According to PBE+D3(BJ), HfZrS$_{2}$Se$_{2}$ (Pm, no. 6) (remark: without LO-TO splitting) has a highest Γ-point phonon frequency of 306 cm⁻¹.
At the PET-MAD-S 1.6 (machine-learned potential) level, InGaPAs (R3m, no. 160) (remark: without LO-TO splitting) shows a highest Γ-point phonon frequency of 319 cm⁻¹.
According to rVV10, SnGeO2 (P4/nmm) (remark: without LO-TO splitting) has a highest Γ-point phonon frequency of 506 cm⁻¹.
According to DFT-PBE, AlBP2 (P-4m2) (remark: without LO-TO splitting) has a highest Γ-point phonon frequency of 662 cm⁻¹.
According to vdW-DF-C09, magnesium dichloride (MgCl$_{2}$) (Pnnm, no. 58) (remark: without LO-TO splitting) has a highest Γ-point phonon frequency of 333 cm⁻¹.
According to PET-OMat-S (machine-learned potential), TiMoN (Cmmm, no. 65) (remark: without LO-TO splitting) has a highest Γ-point phonon frequency of 678 cm⁻¹.
According to DFT-r2SCAN, SbNbO$_{4}$ (P2$_{1}$/c, no. 14) (initially P-1) (remark: without LO-TO splitting) has a highest Γ-point phonon frequency of 893 cm⁻¹.
At the MACE-MPA-0 (machine-learned potential) level, NbMo (Cmmm, no. 65) (P = 16 GPa) (remark: without LO-TO splitting) shows a highest Γ-point phonon frequency of 278 cm⁻¹.
At the MACE-MPA-0 (machine-learned potential) level, SrAl$_{2}$TiO$_{6}$ (P4/mmm, no. 123) (remark: without LO-TO splitting) shows a highest Γ-point phonon frequency of 875 cm⁻¹.
At the DFT-PBE level, YAlO3 (R3m) (remark: without LO-TO splitting) shows a highest Γ-point phonon frequency of 663 cm⁻¹.
At the RPBE level, a two-dimensional structure of Hg$_{2}$PBr (remark: without LO-TO splitting) shows a highest Γ-point phonon frequency of 274 cm⁻¹.
According to Stillinger-Weber (force field), CdHgSeTe (R3m, no. 160) (remark: without LO-TO splitting) has a highest Γ-point phonon frequency of 240 cm⁻¹.
According to PET-OMat-S (machine-learned potential), AgCuCl$_{2}$ (P3m1, no. 156) (+1.2% biaxial strain parallel to (0001)) (remark: without LO-TO splitting) has a highest Γ-point phonon frequency of 229 cm⁻¹.
According to DFT-PBEsol, Sr$_{2}$ZnN$_{2}$ (I4/mmm, no. 139) (-2% biaxial strain parallel to (100)) (remark: without LO-TO splitting) has a highest Γ-point phonon frequency of 693 cm⁻¹.
According to DFT-PBEsol, B2 CoFe (Pm-3m) (-1.2% biaxial strain in the (001) plane) (remark: without LO-TO splitting) has a highest Γ-point phonon frequency of 254 cm⁻¹.
At the DFT-PBEsol level, AuCu3O2 (R-3m) (remark: without LO-TO splitting) shows a highest Γ-point phonon frequency of 657 cm⁻¹.